We ran PET-OMAD-S (machine-learned potential) on SnPb$_{2}$S$_{2}$Se [P$\bar{3}$m1, trigonal] and found that its mean atomic volume is 26 Å³/atom.
When zinc-blende ZnSe (under biaxial strain of -2% in the (001) plane) is calculated with Stillinger-Weber (force field), the E$_{strain}$ is 5.246 meV/atom and the average in-plane stress (tensile positive) is -1.894 GPa.